DFT results

| Crystal | Space group | Case | Functional | Remark | Lattice thermal conductivity along the b axis at 300 K (BTE, r2SCAN+U) with the atomic mass of one element modified [W m⁻¹ K⁻¹] | Lattice thermal conductivity along the c axis at 300 K (BTE, r2SCAN+U, one element's mass altered) [W m⁻¹ K⁻¹] |
|---|---|---|---|---|---|---|
| monoclinic NiGaW2O8 | #7 | temperature: 300, mass of: W, mass: 96.0 | Boltzmann equation in r2SCAN+U, with W's mass set to 96 | without scattering by spins | 5.61 | 6.26 |
| Mg6MnO8 | Fm-3m | temperature: 300, mass of: Mn, mass: 24.3 | Boltzmann equation in r2SCAN+U, with Mn's mass set to 24.3 | without scattering by spins | 17.31 | 17.31 |
| CrSbO4 | I41md | temperature: 300, mass of: Sb, mass: 52.0 | Boltzmann equation in r2SCAN+U, with Sb's mass set to 52 | without scattering by spins | 43.39 | 67.46 |
| triclinic BiMnVO5 | #2 | temperature: 300, mass of: Bi, mass: 55.0 | Boltzmann equation in r2SCAN+U, with Bi's mass set to 55 | without scattering by spins | 3.42 | 3.89 |
| orthorhombic Ni4SnGeO8 | #71 | temperature: 300, mass of: Sn, mass: 47.9 | Boltzmann equation in r2SCAN+U, with Sn's mass set to 47.9 | without scattering by spins | 8.31 | 8.12 |
| tetragonal CaMg30VO32 | #123 | temperature: 300, mass of: Ca, mass: 92.9 | Boltzmann equation in r2SCAN+U, with Ca's mass set to 92.9 | without scattering by spins | 24.09 | 23.64 |
| Fe2SiO4 | Pnma | temperature: 300, mass of: Fe, mass: 24.3 | Boltzmann equation in r2SCAN+U, with Fe's mass set to 24.3 | without scattering by spins | 6.51 | 5.60 |
| tetragonal K2NiO2 | #139 | temperature: 300, mass of: O, mass: 64.0 | Boltzmann equation in r2SCAN+U, with O's mass set to 64 | without scattering by spins | 2.46 | 2.64 |